Computed values

Formula; System; Method; Remark; Result
freestanding (100)-oriented tetragonal HfO2 (P42/nmc) thin film with a thickness of 8 cation layers; indices referred to a 3.6 × 3.6 × 5.2 Å cell, in-plane lattice parameters optimized, as-cut areas used, clean surfaces; r2SCAN+rVV10; "not checked against measurements; the film left that phase as it relaxed, and what it became depends on the search"; "average nearest-neighbour bond length in cation plane 1 counted inwards from the surface (mean of upper and lower faces) 2.100 Å; average nearest-neighbour bond length in cation plane 2 counted inwards from the surface (mean of upper and lower faces) 2.129 Å; average nearest-neighbour bond length in cation plane 3 counted inwards from the surface (mean of upper and lower faces) 2.114 Å; average nearest-neighbour bond length in cation plane 4 counted inwards from the surface (mean of upper and lower faces) 2.118 Å"
freestanding (011)-oriented ZrO2 thin film 8 cation layers thick, cut from the ferroelectric orthorhombic Pca2_1 phase; c as the polar axis, 2 O removed from each side per 38 Å² cell, 2 F added for every O removed; r2SCAN+rVV10; "not checked against measurements; it may have no barrier to the lower form; only metastable"; "average bond length in cation layer 1 from the positive polar surface 2.060 Å; average bond length in cation layer 2 from the positive polar surface 2.134 Å; average bond length in cation layer 3 from the positive polar surface 2.136 Å; average bond length in cation layer 4 from the positive polar surface 2.133 Å; average bond length in cation layer 5 from the positive polar surface 2.131 Å; average bond length in cation layer 6 from the positive polar surface 2.136 Å"
freestanding (001)-oriented Hf0.5Zr0.5O2 thin film 12 cation layers thick, cut from the ferroelectric orthorhombic Pca2_1 phase; polar axis along c, alternating Hf and Zr planes, 1 OH⁻ adsorbed on the positive surface and 1 H⁺ on the negative surface per 26 Å² cell; r2SCAN+rVV10; not checked against measurements; "average bond length in cation layer 1 from the positive polar surface 2.086 Å; average bond length in cation layer 2 from the positive polar surface 2.143 Å; average bond length in cation layer 3 from the positive polar surface 2.141 Å; average bond length in cation layer 4 from the positive polar surface 2.140 Å; average bond length in cation layer 5 from the positive polar surface 2.140 Å; average bond length in cation layer 6 from the positive polar surface 2.140 Å"